gas-phase reaction AlH2(MeCp) → AlH + cyclo[C(CH3)CHCH2CHCH]
functional: transition-state theory on PBE0-D3(BJ) with Lindemann falloff
remark: the same calculation in ωB97M-V missed its lab check on main-group rates; the saddle lies below the separated products; a bond opens before this saddle, over an unknown barrier
log10 of the upper limit to the rate constant in s⁻¹ at 300 °C in 100 Pa of N2: -5.3

gas-phase reaction TiI4 → TiI3 + I
functional: a collision-limit estimate on ωB97M(2)//PBE0-D3(BJ) with Lindemann falloff
remark: not checked against measurements
log10 of the upper limit to the rate constant in s⁻¹ at 300 °C in 100 Pa of N2: -8.3

gas-phase reaction Ru(Me-amd)2(CO)2 → Ru(Me-amd)2(CO) + CO, Me-amd: N,N'-dimethylacetamidinate
functional: a collision-limit estimate on ωB97M-V//PBE0-D3(BJ) with Lindemann falloff
remark: not checked against measurements
log10 of the upper limit to the rate constant in s⁻¹ at 300 °C in 100 Pa of N2: 4.2

the gas-phase reaction Al(CH3CH(CH2)CH3)2(Me-amd) → Al(CH3CH(CH2)CH3)(Me-amd)(CH2) + CH3CHCH3, Me-amd: N,N'-dimethylacetamidinate
functional: a collision-limit estimate on ωB97M(2)//PBE0-D3(BJ) with Lindemann falloff
remark: not checked against measurements
log10 of the upper limit to the rate constant in s⁻¹ at 300 °C in 100 Pa of N2: -10.2

the gas-phase reaction MoOCl2 → MoCl2 + O
functional: a collision-limit estimate on PBE0-D3(BJ) with Lindemann falloff
remark: not checked against measurements
log10 of the upper limit to the rate constant in s⁻¹ at 300 °C in 100 Pa of N2: -42.4

the gas-phase reaction CH3N(CH3)CHCH2 → CH3N(CH2)CHCH2 + H
functional: a collision-limit estimate on PBE0-D3(BJ) with Lindemann falloff
remark: not checked against measurements
log10 of the upper limit to the rate constant in s⁻¹ at 300 °C in 100 Pa of N2: -16.1

gas-phase reaction SiCl(CH3)3 → SiCl(CH2)(CH3)2 + H
functional: a collision-limit estimate on ωB97M-V//PBE0-D3(BJ) with Lindemann falloff
remark: not checked against measurements
log10 of the upper limit to the rate constant in s⁻¹ at 300 °C in 100 Pa of N2: -21.3

gas-phase reaction AlH(N(CH3)2)2 → Al(N(CH3)2)2 + H
functional: a collision-limit estimate on r²SCAN-D4//PBE0-D3(BJ) with Lindemann falloff
remark: not checked against measurements
log10 of the upper limit to the rate constant in s⁻¹ at 300 °C in 100 Pa of N2: -14.8

gas-phase reaction Al(acac)Cl2 → Al(acac)Cl + Cl, acac: acetylacetonate
functional: a collision-limit estimate on CCSD(T)//PBE0-D3(BJ) with Lindemann falloff
remark: not checked against measurements
log10 of the upper limit to the rate constant in s⁻¹ at 300 °C in 100 Pa of N2: -29.3

gas-phase reaction Al(C2H5)2Cl → Al(C2H5)2 + Cl
functional: a collision-limit estimate on ωB97M(2)//PBE0-D3(BJ) with Lindemann falloff
remark: not checked against measurements
log10 of the upper limit to the rate constant in s⁻¹ at 300 °C in 100 Pa of N2: -30.0

the gas-phase reaction Al(iPr-amd)I2 → Al(CH3)I2 + CH3CH(CH3)NCNCH(CH3)CH3, iPr-amd: N,N'-diisopropylacetamidinate
functional: transition-state theory on CCSD(T)//PBE0-D3(BJ) with Lindemann falloff
remark: the same calculation in ωB97M-V missed its lab check on main-group rates; the saddle lies below the separated products; a bond opens before this saddle, over an unknown barrier
log10 of the upper limit to the rate constant in s⁻¹ at 300 °C in 100 Pa of N2: -10.0

gas-phase reaction SiCl2F2 → SiClF2 + Cl
functional: a collision-limit estimate on PBE0-D3(BJ) with Lindemann falloff
remark: not checked against measurements
log10 of the upper limit to the rate constant in s⁻¹ at 300 °C in 100 Pa of N2: -26.1

gas-phase reaction Al(CH3CH(CH2)CH3)3 → Al(CH3CH(CH2)CH3)2 + CH3CH(CH2)CH3
functional: a collision-limit estimate on ωB97M-V//PBE0-D3(BJ) with Lindemann falloff
remark: not checked against measurements
log10 of the upper limit to the rate constant in s⁻¹ at 300 °C in 100 Pa of N2: -9.9

the gas-phase reaction RuCp2 → Ru(cyclo[CCHCHCHCH])Cp + H
functional: a collision-limit estimate on PBE0-D3(BJ) with Lindemann falloff
remark: not checked against measurements
log10 of the upper limit to the rate constant in s⁻¹ at 300 °C in 100 Pa of N2: -24.4

gas-phase reaction MoOBr → MoBr + O
functional: a collision-limit estimate on ωB97M-V//PBE0-D3(BJ) with Lindemann falloff
remark: not checked against measurements
log10 of the upper limit to the rate constant in s⁻¹ at 300 °C in 100 Pa of N2: -42.7

gas-phase reaction RuF5 → RuF4 + F
functional: a collision-limit estimate on CCSD(T)//PBE0-D3(BJ) with Lindemann falloff
remark: not checked against measurements
log10 of the upper limit to the rate constant in s⁻¹ at 300 °C in 100 Pa of N2: -4.9

gas-phase reaction CH2NCCH → CHCNCH + H
functional: a collision-limit estimate on CCSD(T)//PBE0-D3(BJ) with Lindemann falloff
remark: not checked against measurements
log10 of the upper limit to the rate constant in s⁻¹ at 300 °C in 100 Pa of N2: -21.2

the gas-phase reaction Rh(Me-amd)(CO)2 → Rh(CO)2 + Me-amd, Me-amd: N,N'-dimethylacetamidinate
functional: a collision-limit estimate on ωB97M-V//PBE0-D3(BJ) with Lindemann falloff
remark: not checked against measurements; unsure, as CCSD(T) disagrees
log10 of the upper limit to the rate constant in s⁻¹ at 300 °C in 100 Pa of N2: -13.4

gas-phase reaction CH3NCH2 → CH2N + CH3
functional: a collision-limit estimate on ωB97M(2)//PBE0-D3(BJ) with Lindemann falloff
remark: not checked against measurements
log10 of the upper limit to the rate constant in s⁻¹ at 300 °C in 100 Pa of N2: -11.6

gas-phase reaction CH3CH2CH2CH3 → CH3CH2CH2 + CH3
functional: a collision-limit estimate on PBE0-D3(BJ) with Lindemann falloff
remark: not checked against measurements
log10 of the upper limit to the rate constant in s⁻¹ at 300 °C in 100 Pa of N2: -13.5

gas-phase reaction Ir(C2H4)2Cp → Ir(C2H4)2 + Cp
functional: a collision-limit estimate on r²SCAN-D4//PBE0-D3(BJ) with Lindemann falloff
remark: not checked against measurements
log10 of the upper limit to the rate constant in s⁻¹ at 300 °C in 100 Pa of N2: -10.6

gas-phase reaction CH3C(CH3)2CH3 → CH3C(CH2)(CH3)CH3 + H
functional: a collision-limit estimate on ωB97M(2)//PBE0-D3(BJ) with Lindemann falloff
remark: not checked against measurements
log10 of the upper limit to the rate constant in s⁻¹ at 300 °C in 100 Pa of N2: -20.8

gas-phase reaction CH2C(NH2)NH2 → CH2CNH2 + NH2
functional: a collision-limit estimate on CCSD(T)//PBE0-D3(BJ) with Lindemann falloff
remark: not checked against measurements
log10 of the upper limit to the rate constant in s⁻¹ at 300 °C in 100 Pa of N2: -18.7

the gas-phase reaction Al(CH3CH(CH2)CH3)I2 → AlI2 + CH3CH(CH2)CH3
functional: a collision-limit estimate on ωB97M-V//PBE0-D3(BJ) with Lindemann falloff
remark: not checked against measurements
log10 of the upper limit to the rate constant in s⁻¹ at 300 °C in 100 Pa of N2: -10.0

gas-phase reaction Ru(EtCp)2 → Ru(cyclo[C(CH2)CHCHCHCH])(EtCp) + CH3
functional: a collision-limit estimate on PBE0-D3(BJ) with Lindemann falloff
remark: not checked against measurements
log10 of the upper limit to the rate constant in s⁻¹ at 300 °C in 100 Pa of N2: -10.4

gas-phase reaction AlH(CH3)Cl → Al(CH3)Cl + H
functional: a collision-limit estimate on ωB97M-V//PBE0-D3(BJ) with Lindemann falloff
remark: not checked against measurements
log10 of the upper limit to the rate constant in s⁻¹ at 300 °C in 100 Pa of N2: -16.3

gas-phase reaction AlF3 → AlF2 + F
functional: a collision-limit estimate on PBE0-D3(BJ) with Lindemann falloff
remark: not checked against measurements
log10 of the upper limit to the rate constant in s⁻¹ at 300 °C in 100 Pa of N2: -42.0

the gas-phase reaction Al(N(CH3)2)(C2H5)2 → Al(N(CH3)2)(C2H5)(CH2) + CH3
functional: a collision-limit estimate on CCSD(T)//PBE0-D3(BJ) with Lindemann falloff
remark: not checked against measurements
log10 of the upper limit to the rate constant in s⁻¹ at 300 °C in 100 Pa of N2: -11.9

gas-phase reaction Zn(C2H5)Cl → Zn(C2H5) + Cl
functional: a collision-limit estimate on ωB97M-V//PBE0-D3(BJ) with Lindemann falloff
remark: not checked against measurements
log10 of the upper limit to the rate constant in s⁻¹ at 300 °C in 100 Pa of N2: -24.4

gas-phase reaction Al(N(CH3)2)(C2H5)2 → Al(N(CH3)2)(C2H5) + C2H5
functional: a collision-limit estimate on r²SCAN-D4//PBE0-D3(BJ) with Lindemann falloff
remark: not checked against measurements
log10 of the upper limit to the rate constant in s⁻¹ at 300 °C in 100 Pa of N2: -6.8

gas-phase reaction Al(N(CH3)2)2(EtCp) → Al(N(CH3)2)2 + EtCp
functional: a collision-limit estimate on ωB97M(2)//PBE0-D3(BJ) with Lindemann falloff
remark: not checked against measurements
log10 of the upper limit to the rate constant in s⁻¹ at 300 °C in 100 Pa of N2: -8.2

gas-phase reaction Al(CH3)ClI → Al(CH3)I + Cl
functional: a collision-limit estimate on ωB97M(2)//PBE0-D3(BJ) with Lindemann falloff
remark: not checked against measurements
log10 of the upper limit to the rate constant in s⁻¹ at 300 °C in 100 Pa of N2: -28.4